Simulation summary

Calculations on Sr substituting for Ca in Ca2RuZn3 (R-3m) (1 in 8) with BEEF-vdW yield an electronic density of states near the Fermi level (within about 0.4 eV) of 0.553 states/eV per atom. Calculations on RbAlC$_{2}$O$_{6}$ (R$\bar{3}$) with r²SCAN0 yield a calculated largest energy gap near the Fermi level of 7.990 eV and a calculated electronic gap between occupied and empty levels of 7.990 eV. Calculations on a neutral interstitial Li atom ($\mathrm{Li_{i}}$) in FrCu$_{3}$S$_{2}$ (P$\bar{3}$m1) (36-atom cell) with HSE06 hybrid DFT yield a calculated largest energy gap near the Fermi level of 2.521 eV, a calculated electronic gap between occupied and empty levels of 0.000 eV, a net spin magnetic moment per cell of 0.999 μ_B and a max. atomic spin moment m$_{s}$ of 0.011 μ_B. With PET-MAD-S 1.6 (machine-learned potential), we obtain for Sc$_{4}$AgZn$_{2}$Al (R$\bar{3}$m) an elastic stiffness c44 of 38.07 GPa, a VRH Poisson's ratio of 0.257, an aggregate compressional wave velocity V$_{P}$ of 5.213 km/s, a transverse wave speed c$_{T}$ in a polycrystalline solid of 2.983 km/s and a Debye characteristic temperature from elastic data of 368.6 K. Calculations on a nanosheet of ordered InSe$_{0.75}$S$_{0.25}$ with PBEsol+D3 (remark: doubtful) yield an electron affinity χ of 4.32 eV. With HSEsol, we obtain for a neutral Si self-interstitial ($\mathrm{Si_{i}}$) in LaV$_{2}$Si$_{2}$C (P4/mmm) (24-atom cell) an electronic density of states near the Fermi level (within about 0.4 eV) of 0.358 states/eV per atom. With DFT (PBEsol), we obtain for a (101)-oriented Sr$_{2}$YCu$_{3}$O$_{6}$ surface (P4/mmm) (7.1 Å film) a γ$_{surf}$ of 0.87 J m-2. Calculations on Sn$_{2}$PtS$_{5}$Se (Cm) with MS-B86bl yield a reciprocal of the direction-averaged inverse hole effective mass of 0.746 m0. With N12-SX, we obtain for ZnInNO (Pca21) a median optical transition energy of 6.984 eV. Calculations on In2SnSiO6 (P31m) with AM05 (remark: doubtful: it includes the strain energy of another functional's geometry) yield a ΔH$_{f}$ of -1.64 eV/atom. Calculations on WAgCu (I4mm) with EAM (force field) yield a bulk modulus K of 123 GPa. Calculations on MgZr$_{2}$As$_{2}$ (P4/mbm) with DFT (PBEsol) yield a lowest q = 0 optical phonon frequency ν$_{opt}$ (minus sign if imaginary) of 69.10 cm-1. With HSE03, we obtain for a neutral Ta monovacancy ($\mathrm{V_{Ta}}$) in Ta$_{4}$WRu$_{3}$ (I4/mmm) (32-atom cell) an electronic density of states near the Fermi level (within about 0.4 eV) of 0.413 states/eV per atom. Calculations on a neutral Cd monovacancy ($\mathrm{V_{Cd}}$) (site 2 of 5) in Cd$_{5}$Hg$_{2}$Se$_{7}$ (P1) (28-atom cell, from the pure elements) with DFT (PBEsol) yield a formation enthalpy of 3.05 eV. With SevenNet-l3i5 (machine-learned potential), we obtain for YSc2Te4 (C2/m) a ΔH$_{f}$ of -1.34 eV/atom. Calculations on a neutral S monovacancy ($\mathrm{V_{S}}$) (site 1 of 2) in BaHf$_{4}$S$_{8}$ (R$\bar{3}$m) (26-atom cell, from the pure elements) with HSE06 hybrid DFT (remark: doubtful: it includes the strain energy of another functional's geometry) yield a formation enthalpy of 4.39 eV.